Calculated properties

CsInI2 [P-3m1], (10-10) surface, 9.0 Å film; r²SCAN; E_vac − E_VBM 5.38 eV
HfSnSe4 [No. 12]; PET-MAD-S 1.6+D3(BJ) (machine-learned potential); atomic volume 25.9 Å3/atom